Calculations on the (10-11) surface of Rh4Co in R-3m (6.9 Å film) with BEEF-vdW (remark: doubtful: it includes the strain energy of another functional's geometry) yield a surface energy of 2.3 J m⁻².
With DFT-PBEsol, we obtain for a ZnAg<sub>4</sub>Mg<sub>2</sub>Ba(11-20) slab in R-3m, #166 (11.5 Å thick film) a surface energy of 0.7 J m⁻².
With optB88-vdW, we obtain for a NiRhP(10-10) slab in P-62m, #189 (20.4 Å thick film) (remark: doubtful: it includes the strain energy of another functional's geometry) a surface energy of 1.6 J m⁻².
With vdW-DF-cx, we obtain for a Zn<sub>2</sub>SiF<sub>8</sub>(100) slab in C2/m, #12 (8.7 Å thick film) (remark: doubtful: it includes the strain energy of another functional's geometry) a surface energy of 0.6 J m⁻².
Calculations on the (010) surface of FrZnI3 in Cmc21 (14.7 Å film) with DFT-r2SCAN yield a surface energy of 0.1 J m⁻².
With DFT-r2SCAN, we obtain for a (110) slab of zirconium titanate (ZrTiO<sub>4</sub>) in I4<sub>1</sub>md, #109 (7.1 Å thick film) a surface energy of 1.1 J m⁻².
Calculations on a BiMoO<sub>4</sub>(010) slab in Pnc2, #30 (8.1 Å thick film) with DFT-PBEsol (remark: doubtful) yield a surface energy of 0.3 J m⁻².
Calculations on the (10-10) surface of Fr3OI in P63/mmc (14.1 Å film) with PET-MAD-S 1.6 (machine-learned potential) yield a surface energy of 0.1 J m⁻².
Calculations on a SnSc<sub>2</sub>N(11-20) slab in R-3m, #166 (4.9 Å thick film) with DFT-PBEsol yield a surface energy of 1.7 J m⁻².
Calculations on a GaAu(110) slab in Pnma, #62 (7.8 Å thick film) with PET-MAD-S 1.6 (machine-learned potential) yield a surface energy of 0.8 J m⁻².
Calculations on an OsCrKO<sub>6</sub>(11-20) slab in P312, #149 (7.6 Å thick film) with DFT-r2SCAN (remark: not the ground state) yield a surface energy of 0.0 J m⁻².
With PET-MAD-S 1.6 (machine-learned potential), we obtain for a Ti<sub>4</sub>MgN<sub>5</sub>(010) slab in Immm, #71 (8.4 Å thick film) a surface energy of 1.4 J m⁻².
With DFT-r2SCAN, we obtain for the (110) surface of MgSc3Au2 in P4/mmm (9.7 Å film) a surface energy of 1.2 J m⁻².
With DFT (LDA), we obtain for a HfTeH<sub>2</sub>(11-20) slab in R3m, #160 (10.6 Å thick film) (remark: doubtful: it includes the strain energy of another functional's geometry) a surface energy of 0.9 J m⁻².
Calculations on the (110) surface of Ca3IrSn3 in C2/m (8.4 Å film) with PET-MAD-S 1.6 (machine-learned potential) yield a surface energy of 0.9 J m⁻².
With DFT-r2SCAN, we obtain for the (010) surface of Al5P2As2Sb in Cm (8.0 Å film) a surface energy of 0.8 J m⁻².